With PBEsol ΔSCF on r2SCAN+rVV10 geometries, we obtain for a surface Ti atom (bonded to 2 H and 9 Ti, and to 2 C and Si of the adsorbate; 0.5 Å above the adsorbate-free surface's top heavy atom) beside reacted SiMe3Cl (split into C3H7Si (on Ti), 2 × H (on Ti) and Cl (on Ti)) on clean (0001) surface of titanium (surface concentration Γ = 0.84 nm⁻²) (remark: its lab check passed, but had no case like this; other products may be lower) a Ti 2p3/2 core-level binding energy relative to E$_{F}$ (calibrated against one experimental peak) of 454.01 eV and a Ti 2p3/2 binding energy shift relative to the substrate peak of 0.28 eV.